Formula	Space group	Case	Functional	Result
NiIrSi	F-43m	-	r²SCAN	mass density 11.49 g cm⁻³; formation energy with respect to competing phases -16 meV/atom; total density of states (TDOS) at E$_{F}$ 0.39 per eV per atom
triclinic KBi$_{4}$Cu$_{3}$W$_{8}$O$_{32}$	No. 2	-	HSE	net magnetization 0.00 Bohr magnetons per atom
monoclinic AgGa(SO$_{4}$)$_{2}$	No. 12	-	r2SCANh	average volume per atom 12.3 Å³ per atom
Ta2NiAs	P21/m	-	r²SCAN	shear modulus G 101 GPa; modulus of elasticity 264 GPa
trigonal TiW$_{2}$O$_{8}$	No. 164	-	optB86b-vdW	E$_{form}$ -2.45 eV/atom
TiV	P21/m	-	r2SCAN+rVV10	B$_{0}$ 113 GPa
Ta3C	R-3m	dilute S solute	r²SCAN	solution energy of S on the C site -0.41 eV; solution energy of S on the C site at saturation 1.84 eV; change in supercell volume on replacing one carbon atom with sulfur 8.7 Å^3
Ag3Hg2Ga3Te8	P-4	-	r2SCAN+rVV10	E$_{form}$ -0.26 eV/atom